When CaMn2O8 (P-3m1, #164) is calculated with r2SCAN+D3(BJ), the calculated smallest direct gap is 1.921 eV.
When MnCo3Ga2 (P-3m1, #164) (+1.2% uniaxial strain parallel to [1-100]) is calculated with DFT (PBEsol) (remark: doubtful), the spin polarisation near the Fermi level is 38.70 %.
We ran WC on LiCa2RuO6 (I4/m, #87) and found that its net moment is 0.1 μB/atom.
We ran r2SCAN meta-GGA on ordered Sc3Sn0.5Ge0.5S2 (C2/m, #12) (-1% uniaxial strain parallel to [010]) and found that its volume is 19 Å³/atom.
When Ta7Ge (Pm-3, #200) is calculated with HSE06 hybrid DFT, the bulk modulus is 201 GPa.
When NbWMoCo5 (Amm2, #38) is calculated with r2SCAN meta-GGA (remark: doubtful), the energy of formation is 0.1 eV/atom.
We ran PET-OMAD-S (machine-learned potential) on GaAlN2 (P3m1) (P3m1 order with 25% unlike pairs) and found that its energy of formation is -1.0 eV/atom.
We ran DFT (PBEsol) on ordered ZnSe0.2Te0.8 (I-4, #82) (cell parameters taken from Zn5STe4) and found that its median energy of the optical transitions is 4.508 eV.
We ran r2SCAN+D3(BJ) on ordered HfS0.2Se1.8 (P3m1, #156) and found that its lattice constant a is 3.739 Å, its lattice constant c is 30.88 Å, its density is 7.263 g/cm³ and its mean distance to the nearest neighbour is 2.650 Å.
We ran r2SCAN-L on Cs2MgSnSe4 (I-42m) and found that its mean electron mass is 0.41 m_e.
We ran rev-vdW-DF2 on beta-lead(II) oxide (-1.6% uniaxial strain parallel to [001]) and found that its mean electron mass is 0.33 m_e.
When PbGe3C2 (P3m1) (-2.25% biaxial strain in the (11-20) plane) is calculated with DFT (PBEsol), the volume is 17 Å³/atom.